{"formula": "C11H15CuCl2N2O2", "sg": "P1", "case": "at 4 GPa", "xc": "r2SCAN+D3(BJ)", "frequency of the lowest Γ-point optical mode (negative values denote imaginary frequencies) [cm⁻¹]": 60.80}
{"formula": "CeYCu₄In₂", "sg": "P4/mmm, tetragonal", "xc": "MACE-MPA-0 (machine-learned potential)", "elastic stiffness c44 [GPa]": 41.55, "polycrystalline Poisson's ratio ν (Hill average)": 0.302, "polycrystalline P-wave velocity [km s⁻¹]": 4.214, "transverse elastic wave velocity in the polycrystal [km s⁻¹]": 2.243, "θ_D from elastic constants [K]": 279.0}
{"formula": "rock-salt LaBi", "experiment": "band gap 0 eV (NaCl type, a metal, no gap)", "xc": "HISS", "calculated bandgap [eV]": 0.00}
{"formula": "C₁₂H₁₄N₄O₂", "sg": "P2₁/c, monoclinic", "xc": "r2SCANh", "calculated lowest direct bandgap [eV]": 4.133}
{"formula": "alpha-Ti", "sg": "P6₃/mmc, hexagonal", "case": "+1% equibiaxial strain in (112̄0), other strain components zero", "xc": "spline MEAM (force field)", "strain energy [meV per atom]": 2.689, "average of the two in-plane principal stresses (tension taken as positive) [GPa]": 2.413}
{"formula": "ReSSe", "sg": "Cm", "xc": "rev-vdW-DF2", "ΔH_f [eV atom⁻¹]": -0.33}
{"formula": "Co₃CuAl₄", "sg": "P4/mmm, tetragonal", "case": "under uniaxial strain of +2.4% in the [100] direction", "xc": "revTPSS", "density of states within about 0.2 eV of the Fermi energy [states/eV per atom]": 0.430}
{"formula": "Ba2MgN2", "sg": "I4/mmm", "xc": "r2SCAN meta-GGA", "volume [Å³ per atom]": 23.7}